| Compound | Space group | Method | Result |
|---|---|---|---|
| MoCr2C2N | R-3m, no. 166 | PBE | magnetization M 0.0 μ_B/atom |
| K3Cu3Sb2 | R-3m, no. 166 | HSE06 | calculated minimum direct energy gap 1.82 eV |
| Ni5BSe2 | I4/mcm, no. 140 | PBE | volume per atom 12 Å³/atom |
| BaGa2Te4 | I422, no. 97 | r2SCAN | ε∞ (r2SCAN) 7.73 |